First-principles data

rev-vdW-DF2 gives Si/Ti-terminated TiSi(210) with one Ti atom 5.1 Å below the surface replaced by Ga (axes b < c < a) a height of Ga above the clean surface's top atoms of -5.26 Å, a displacement of Ga from the lattice site of 0.27 Å, a distance from Ga to the nearest Si of 2.44 Å, a Bader charge of Ga of 0.24 e and a largest displacement of a host atom of 0.14 Å.